Simulation summary

We ran PBE on ZrSi3C2Ge2 [Pm] and found that its mean distance from the Zr site to its first shell of neighbours is 2.354 Å. We ran PBE on Zr4N4SO [Cm] and found that its mean distance from the Zr site to its first shell of neighbours is 2.125 Å. We ran r²SCAN on ZrGeSi [P2] (at 8 GPa) (remark: doubtful: the result may have an error that comes from the set-up or the analysis) and found that its mean distance from the Zr site to its first shell of neighbours is 2.871 Å. When SnZr2CGe2 [P3m1] is calculated with PBEsol (remark: doubtful: the result may have an error that comes from the set-up or the analysis), the mean distance from the Zr site to its first shell of neighbours is 2.502 Å.